Simulation summary

Q: What does DFT-r2SCAN give for MgAl2TeO6 (space group C2/c, No. 15)?
A: The bulk-to-shear modulus ratio is 1.76, the longitudinal wave speed cL is 6.65 km s⁻¹, the shear wave velocity is 3.78 km s⁻¹, the average sound velocity is 4.20 km s⁻¹, the TD is 554 K and the κL,min is 1.5 W/(m·K).

Task: estimate the DFT-r2SCAN result for Sr2Pt3ZnSi4 (space group P-4m2, No. 115) (remark: metallic, and in good metals electrons carry most of the heat).
Answer: bulk-to-shear modulus ratio 2.32, longitudinal wave speed cL 4.66 km s⁻¹, shear wave velocity 2.44 km s⁻¹, average sound velocity 2.73 km s⁻¹, TD 308 K and κL,min 0.76 W/(m·K)

Task: estimate the DFT-r2SCAN result for La2ScAl (space group P21/m) (remark: metallic, and in good metals electrons carry most of the heat).
Answer: bulk-to-shear modulus ratio 1.83, longitudinal wave speed cL 3.76 km s⁻¹, shear wave velocity 2.11 km s⁻¹, average sound velocity 2.35 km s⁻¹, TD 229 K and κL,min 0.48 W/(m·K)

Q: What does r2SCAN+rVV10 give for C9H8MgN2O6 (space group Cc, No. 9)?
A: The bulk-to-shear modulus ratio is 2.25, the longitudinal wave speed cL is 4.45 km s⁻¹, the shear wave velocity is 2.35 km s⁻¹, the average sound velocity is 2.63 km s⁻¹, the TD is 370 K and the κL,min is 1.1 W/(m·K).